Simulation summary

compound & case & method & remark & surface-normal component of the infrared intensity per cell [km/mol] \\
\hline
low-cristobalite SiO$_{2}$(101) (single-silanol coverage: 4.9 nm⁻²) & band of the symmetric C-H stretch of CH2 bonded to two C (2 modes per cell) at the reacting site after the step O-H* + SiMe3(NC4H8) → O-SiMe2(NC4H8)* + CH4, cell area 1.6 nm² & GGA-PBEsol & not checked against measurements; the product may have lower forms & 4.9 \\
β-Si$_{3}$N$_{4}$(0001) (NH$_{2}$: 6.0 nm⁻², NH: 6.0 nm⁻²) & band of the bend of CH bonded to two C and Ru (mixed with the C-C stretch of CH bonded to two C and Ru; the 2nd highest in wavenumber of 4 such; 2 modes per cell) at the reacting site after the step N-H* + RuCp2 → N-Ru(C5H5)* + CpH, cell area 1.5 nm² & GGA-PBEsol & not checked against measurements; the product may have lower forms & 0.1 \\